Simulation summary

- gaseous SnCl2(OiPr), name: dichloro(isopropoxo)tin: PBE0-D3(BJ)//ωB97X-D3(BJ) (remark: not checked against measurements; the ion is at best metastable) first adiabatic ionization energy 8.08 eV
- amorphous In-Ga-Zn oxide (In:Ga:Zn = 2:2:1), Zn atom (bonded to 5 O; 3.27 Å from the defect) at interstitial H (charge -1; as a hydroxyl; nearest metals Zn at 2.5 Å, In at 2.7 Å, Zn at 2.7 Å, In at 3.0 Å and Ga at 3.1 Å): r2SCAN (remark: not checked against measurements; a learned potential made the glass; metals trap two of the electrons, and in HSE06 such forms are almost never as stable as charge +1; without the cell's charged background, about 0.2 eV higher per unit of positive charge; with the core hole its sign may differ) initial-state Zn 1s core-level binding energy shift relative to the Zn average in the defect-free film -0.04 eV, defect-induced initial-state shift in the Zn 1s binding energy of the same atom -0.20 eV
- polar Pca2₁ phase of Hf0.5Zr0.5O2 with 6.25 cat.% V and N on 3.12% of anion sites, zero stress, single Hf15Zr15V2O62N2 SQS, single domain, axis 1 ∥ long axis, axis 3 ∥ P (fluorite reference): PBEsol (remark: not checked against measurements; functionals disagree widely) piezoelectric coefficient d33 -2.1 pm/V, d33,f with in-plane substrate clamping, along c -4.64 pm/V
- transition state of the gas-phase abstraction Ru(PhEt)(chd) + CH3 → Ru(cyclo[CH2CHCHCHCHCH])(PhEt) + CH4, doublet path; PhEt: ethylbenzene, chd: 1,3-cyclohexadiene: ωB97X-D3(BJ) imaginary frequency ν‡ (absolute value) 1553 cm⁻¹, Hirshfeld charge of the first reactant fragment 0.05 e, fragment spin population of reactant 1 0.46
- a free-standing (001) film of 6 cation layers cut from polar orthorhombic (Pca21) Hf0.5Zr0.5O2, polar axis c, Hf and Zr in alternate planes, with 1 × (O replaced by N on the positive face and H⁺ added on the negative face) per 26 Å² cell: r²SCAN+rVV10 (remark: not checked against measurements) mid-film polar off-centering as a proportion of bulk, measured along the bulk off-centering direction 108 %, absolute in-plane polar displacement of the cations with respect to the anions at mid-film 0.010 Å, out-of-plane cation displacement relative to the anions at the slab centre (towards the positive face) 0.312 Å
- HF on a Si(100)-(2×1) slab whose dimers each hold one OH and one H, with all OH on the same side of the row, non-dissociative adsorption, θ = 0.85 nm⁻²: rev-vdW-DF2//r²SCAN+rVV10 (remark: not checked against measurements) adsorption energy (negative if bound) -0.70 eV
- pristine TiN(100), reaction BuCCH → C6H9* + H* (by C-H scission, on the surface's metal atoms; BuCCH = 1-hexyne), lateral cell area: 1.16 nm²: rev-vdW-DF2//r²SCAN+rVV10 (remark: not checked against measurements) reaction energy before product desorption, relative to the separated reactants, with the surface annealed -0.25 eV
- gaseous InCl2(OMe), name: dichloro(methoxo)indium: ωB97M-V//ωB97X-D3(BJ) energy change of the cation on relaxation from the neutral geometry -0.79 eV, energy of the relaxed anion relative to the anion at the neutral geometry -1.31 eV